With r2SCAN+rVV10, we obtain for Ir4Ni in R-3m (-1% biaxial strain in the (0001) plane) a volume of 13 Å³ per atom. With GGA-PBEsol, we obtain for MnP-type NiSi in Pnma (+2% biaxial strain in the (100) plane) a lowest optical phonon at the zone centre (negative if imaginary) of 145.1 cm⁻¹.